anatase cell of 16 TiO2 units with 1 Be and 1 W occupying Ti positions, stress-free P1 structure, lowest-energy arrangement identified / r2SCAN+rVV10 (remark: not checked against measurements) / O contribution to the valence band maximum 0.97 / Ti contribution to the conduction band minimum 0.80 / W contribution to the conduction band minimum 0.14 / O contribution to the conduction band minimum 0.06